| crystal | space group | case | method | separation between zinc and its 4th closest neighboring oxygen atom [Å] | Zn–O stretching force constant for the 4th nearest O atom [eV/Å²] | distance from Zn to each of its 5th through 6th closest O neighbors [Å] | bond-stretching force constant k between Zn and its 5th through 6th closest O atoms [eV/Å²] | separation between zinc and its 7th closest neighboring oxygen atom [Å] | Zn–O stretching force constant for the 7th nearest O atom [eV/Å²] |
|---|---|---|---|---|---|---|---|---|---|
| monoclinic ZrO2 | P21/c | Zn incorporated on the Zr sublattice, charge -2 | HSE06 | 2.23 | 0.0 | 2.33 | -1.3 | 2.52 | -1.2 |